With HSE06-D3(BJ)//r²SCAN+rVV10 with a ωB97M-V cluster correction, we obtain for the reaction H* + H* → H2(g) (recombinative desorption) at the two atoms of the upper terrace's last dimer (Ge-H and Ge-H) on H-terminated Si(001)-(2×1) stepped surface whose SB step edges are rebonded (periodic surface cell, 4.73 nm²) (remark: r2SCAN+rVV10 missed its lab check on barriers) an activation energy of 2.44 eV and an Ea,rev (from adsorbed products) of 0.91 eV.
With HSE06-D3(BJ)//r²SCAN+rVV10, we obtain for the etch step (*O)3Ti(OH) + HCl(g) → (*O)3TiCl + H2O(g) (HCl replacing OH; Ti in place of the reacting Si atom) on SiO2(101) surface in the α-cristobalite phase with a silanol number of 4.9 OH/nm² (single silanols) (supercell cross-section 1.63 nm²) (remark: r2SCAN+rVV10 missed its lab check on barriers; a higher saddle may lie on the way; the saddle covers only a later part of the step) an Ea from the start of the path of 0.24 eV, a ΔE‡ measured from the separated reactants of -0.64 eV and a maximum energy increase from any state to any later state along the reaction path, counting desorption of 0.59 eV.
Calculations on the reaction Si3H8(g) → SiH(SiH3)2* + H* (dissociative adsorption) at the two atoms of one dimer (bare Si and bare Si) on otherwise saturated Cl/Si(001)-(2×1) surface (slab area 2.36 nm² per cell) with HSE06-D3(BJ)//r²SCAN+rVV10 (remark: r2SCAN+rVV10 missed its lab check on barriers) yield a barrier height ΔE‡ referenced to the adsorbed reactant state of 0.27 eV, an E(TS) − E(separated reactants) of -0.74 eV, a reverse barrier of 2.01 eV and an overall activation energy (maximum energy increase from any state to any later state) of 0.27 eV.
Calculations on the reaction N-H* + HfCl4 → N-HfCl3* + HCl (first ligand exchange) on amorphous Si3N4 with 4.3 NH2 and 4.3 NH per nm² (periodic surface cell, 1.16 nm²) with rev-vdW-DF2//r²SCAN+rVV10 (remark: r2SCAN+rVV10 missed its lab check on barriers; a lower path may exist; its edge-sharing tetrahedra may be unusually reactive; one patch of a glass that a learned potential made) yield a forward reaction barrier from the adsorbed state of 1.15 eV, an apparent barrier referenced to separated reactants of -0.69 eV, an Eb,rev from an intermediate state of 0.25 eV and an energetic span δE, max(Ej − Ei) with state j after state i, desorption included of 1.39 eV.
Calculations on the reaction SiH2Cl2(g) → SiHCl2* + H* (dissociative adsorption) at two neighbouring atoms of a step's edge (bare C and bare C) on otherwise H-covered 4H-SiC(0001) with bilayer steps (2.62 nm² cell) with r²SCAN+rVV10 (remark: this method missed its lab check on barriers; a spin crossing wasn't calculated) yield a forward reaction barrier from the adsorbed state of 0.23 eV, an apparent barrier referenced to separated reactants of -0.06 eV, a reverse barrier of 3.55 eV and an overall activation energy, largest rise from any state to a later one of 0.23 eV.
With r²SCAN+rVV10, we obtain for the reaction SiMe2(NMe2)2 → SiMe2(NMe2)* + NMe2* (dissociative adsorption) on bare HfO2(-111) in the monoclinic phase (periodic surface cell, 1.31 nm²) (remark: this method missed its lab check on barriers; the saddle may be that of another motion) a forward reaction barrier from the adsorbed state of 0.37 eV, an apparent barrier referenced to separated reactants of -1.60 eV, a reverse barrier of 0.41 eV and an overall activation energy, largest rise from any state to a later one of 0.37 eV.
With HSE06-D3(BJ)//r²SCAN+rVV10, we obtain for the reaction In(CH3)3(g) + H* → In(CH3)2* + CH4(g) (exchange with a surface group; the molecule's C atom bonds to the surface group's H atom, and the rest of the molecule stays on the surface) at a surface N adatom on H-covered 2×2 AlN(0001) with adsorbed N adatoms (periodic surface cell, 1.00 nm²) (remark: not checked against measurements; a higher saddle may lie on the way) a forward reaction barrier from the adsorbed state of 1.51 eV, an apparent barrier referenced to separated reactants of 0.27 eV and an Ea,rev (from adsorbed products) of 1.49 eV.
Calculations on the reaction Si2H6(g) → Si2H5* + H* (dissociative adsorption) at the two atoms of one dimer (bare Si and bare Si) on clean Si(001)-2×1, with one Ga atom in the nearest like top site that isn't bonded to the site (2.36 nm² cell) with rev-vdW-DF2//r²SCAN+rVV10 (remark: r2SCAN+rVV10 missed its lab check on barriers) yield a forward reaction barrier from the adsorbed state of 0.25 eV, an apparent barrier referenced to separated reactants of -0.30 eV, a reverse barrier of 2.03 eV and an overall activation energy, largest rise from any state to a later one of 0.25 eV.
With optB88-vdW//r²SCAN+rVV10, we obtain for the reaction Ru(acac)2(CO)2 → Ru(acac)(CO)2* + acac* (Ru(acac)2(CO)2 = bis(acetylacetonato)dicarbonylruthenium) on Cu2O(100) with 5.6 bridging OH per nm² (a model of copper's native oxide) (1.43 nm² cell) (remark: r2SCAN+rVV10 missed its lab check on barriers; a lower path may exist) a transition-state energy relative to the adsorbed state of 1.15 eV and a transition-state energy referenced to the reactants at infinite separation of 0.00 eV.
Calculations on the reaction O-H* + Si2Cl6 → O-Si(SiCl3)Cl2* + HCl (first ligand exchange; SiCl3 = trichlorosilyl) on OH-terminated β-Ga2O3(010) with 5.8 terminal OH/nm² plus 5.8 bridging OH/nm² (periodic surface cell, 1.37 nm²) with RPBE//r²SCAN+rVV10 (remark: r2SCAN+rVV10 missed its lab check on barriers; a lower path may exist) yield a forward reaction barrier from the adsorbed state of 0.12 eV, an apparent barrier referenced to separated reactants of 1.11 eV, an Ea,rev (from adsorbed products) of 0.40 eV and an energetic span δE, max(Ej − Ei) with state j after state i, desorption included of 1.11 eV.
Calculations on the reaction O-H* + O-SiMe2(NMe2)* → (O)2SiMe2* + HNMe2 (later ligand exchange; following O-H* + SiMe2(NMe2)2 → O-SiMe2(NMe2)* + HNMe2; the grafted Si is bonded to one O of the surface) on hydroxyl-terminated α-Al2O3(0001), 15.3 bridging OH per nm² (periodic surface cell, 1.37 nm²) with ωB97M-V//r²SCAN+rVV10 (remark: r2SCAN+rVV10 missed its lab check on barriers) yield an activation energy of 1.00 eV and an Ea,rev (from adsorbed products) of 0.96 eV.
With r²SCAN+rVV10, we obtain for the reaction C2H3O2* + H2 → AcOH + H* at a full inhibitor layer of acetic acid (bound by AcOH + OH* → C2H3O2* + H2O; 3.9 per nm²) on amorphous Ta2O5 surface with an OH density of 4.7 nm⁻² (simulation cell cross-section 1.27 nm²) (remark: this method missed its lab check on layers' densities and losses; one patch of a glass that a learned potential made; the reference surface relaxed to a lower form; the slab has a lower form) a transition-state energy relative to the adsorbed state of 0.80 eV, a transition-state energy referenced to the reactants at infinite separation of 0.72 eV, a reaction energy with the products still adsorbed, referenced to the separated reactants of 0.71 eV, a net reaction energy with reactants and products at infinite separation of 1.92 eV and a gaseous product desorption energy of 1.21 eV.
Calculations on the etch step (*Ge)SiI3 + HF(g) + H2O(g) → *GeH + H2O(g) + SiI3F(g) (HF breaking the last Si-Ge back bond, with H2O as the proton's relay) on H-terminated Ge(111) (one H per surface Ge atom) (supercell cross-section 1.25 nm²) with HSE06-D3(BJ)//r²SCAN+rVV10 (remark: r2SCAN+rVV10 missed its lab check on barriers; a higher saddle may lie on the way; the saddle covers only part of the step) yield a ΔE‡ relative to the adsorbed reactants of 2.02 eV, a ΔE‡ measured from the separated reactants of 1.23 eV and an Ea,rev (from adsorbed products) of 2.04 eV.
Calculations on the reaction H2 → H* + H* on bare Cu(111) slab (simulation cell cross-section 0.88 nm²) with rev-vdW-DF2//r²SCAN+rVV10 (remark: r2SCAN+rVV10 missed its lab check on barriers) yield a transition-state energy relative to the adsorbed state of 0.57 eV and a transition-state energy referenced to the reactants at infinite separation of 0.53 eV.
Calculations on the reaction C4H9S* → C4H8 + SH* at a full inhibitor layer of butanethiol (bound by BuSH → C4H9S* + ½ H2; 5.6 per nm²) on clean TiN(100) (simulation cell cross-section 1.78 nm²) with RPBE//r²SCAN+rVV10 (remark: r2SCAN+rVV10 missed its lab check on layers' densities and losses) yield an activation barrier of 2.67 eV, a highest barrier measured from an on-path minimum of 2.68 eV, an E_rxn, adsorbed final state of 0.05 eV, an E_rxn, separated final state of -0.67 eV and a gaseous product desorption energy of -0.72 eV.